{"compound": "H-decorated N dangling bond with two Si neighbours near the interface of Si3N4 on the polar surfaces of Al0.25Ga0.75N", "system": "3.4 Å from the N-face Al0.25Ga0.75N (000-1) interface (interface 2) into the amorphous Si3N4", "method": "HSE06 hybrid DFT", "remark": "one site in one model; the defect moves or rebonds away from this site; its rebonding leaves an atom further out short of a bond; a lower structure may be missing; a form with H as a separate proton is probably lower; not checked against measurements", "binding energy (positive if bound) relative to a free H atom (Fermi level at the VBM of Al0.25Ga0.75N) [eV]": 2.96}
{"compound": "C on Si's site with added H near the interface of nitrided SiO2 on 4H-SiC(11-20)", "system": "interface 1, depth 2.3 Å on the 4H-SiC side", "method": "r2SCAN meta-GGA", "remark": "one site in one model; not checked against measurements", "binding energy (positive if bound) relative to a free H atom (charge -1 before and after) [eV]": 3.26, "binding energy (positive if bound) relative to a free H atom (Fermi level at the CBM of 4H-SiC) [eV]": 3.06}
{"compound": "P on Si's site with added H near the interface of Al2O3 on Si(001)", "system": "3.2 Å into the Si from interface 1, the upper (001) face of Si against Al2O3", "method": "HISS", "remark": "one site in one model; includes a wider rearrangement of the stack; the passivant doesn't stay bonded at the defect; not checked against measurements", "binding energy (positive if bound) relative to a free H atom (Fermi level at the VBM of Si) [eV]": 1.27, "binding energy (positive if bound) relative to a free H atom (Fermi level at mid-gap of Si) [eV]": 1.44, "binding energy (positive if bound) relative to a free H atom (Fermi level at the CBM of Si) [eV]": 2.15}
{"compound": "near-interface Si vacancy with added H in an amorphous SiO2/amorphous InGaZnO4 stack", "system": "within non-crystalline SiO2, 1.8 Å from interface no. 1", "method": "HISS", "remark": "one site in one model; includes a wider rearrangement of the stack; an unsure charge correction; the passivant doesn't stay bonded at the defect; the defect moves or rebonds away from this site; not checked against measurements", "binding energy (positive if bound) relative to a free H atom (charge -2 before and after) [eV]": 3.38, "binding energy (positive if bound) relative to a free H atom (Fermi level at the CBM of amorphous InGaZnO4) [eV]": 4.17}
{"compound": "O dangling bond (backed by one Hf) with added H near the interface of amorphous HfO2 on monolayer WS2", "system": "within non-crystalline HfO2, 2.0 Å from interface no. 1", "method": "r²SCAN+rVV10", "remark": "one site in one model; a lower structure may be missing; not checked against measurements", "binding energy (positive if bound) relative to a free H atom (charge 0 before and after) [eV]": 5.05, "binding energy (positive if bound) relative to a free H atom (Fermi level at the VBM of monolayer WS2) [eV]": 5.05, "binding energy (positive if bound) relative to a free H atom (Fermi level at mid-gap of monolayer WS2) [eV]": 4.41, "binding energy (positive if bound) relative to a free H atom (Fermi level at the CBM of monolayer WS2) [eV]": 3.55}
{"compound": "V_O with added H near the a-ZrO2/a-Al2O3 interface", "system": "within non-crystalline Al2O3, 5.2 Å from interface no. 1", "method": "r2SCAN meta-GGA", "remark": "one site in one model; includes a wider rearrangement of the stack; not checked against measurements", "binding energy (positive if bound) relative to a free H atom (charge +1 before and after) [eV]": 4.27, "binding energy (positive if bound) relative to a free H atom (Fermi level at mid-gap of amorphous ZrO2) [eV]": 4.02}
{"compound": "substitutional P on the Si sublattice with added H, near the interface of HfO2/SiO2 on Si0.75Ge0.25(001) with the in-plane lattice constant of Si", "system": "2.1 Å into the Si0.75Ge0.25 from interface 1, its upper (001) face against SiO2", "method": "r2SCAN meta-GGA", "remark": "one site in one model; includes a wider rearrangement of the stack; not checked against measurements", "binding energy (positive if bound) relative to a free H atom (charge 0 before and after) [eV]": 3.01, "binding energy (positive if bound) relative to a free H atom (Fermi level at the VBM of Si0.75Ge0.25) [eV]": 2.71, "binding energy (positive if bound) relative to a free H atom (Fermi level at mid-gap of Si0.75Ge0.25) [eV]": 2.99, "binding energy (positive if bound) relative to a free H atom (Fermi level at the CBM of Si0.75Ge0.25) [eV]": 3.01}
{"compound": "N_O-H complex near the a-HfO2/a-In2O3 interface", "system": "within non-crystalline In2O3, 5.5 Å from interface no. 1", "method": "HSE06 hybrid DFT", "remark": "one site in one model; includes a wider rearrangement of the stack; an unsure charge correction; the passivant doesn't stay bonded at the defect; a nearby site is lower; a lower state of another sort isn't counted; not checked against measurements", "binding energy (positive if bound) relative to a free H atom (charge +5 before and after) [eV]": 2.19}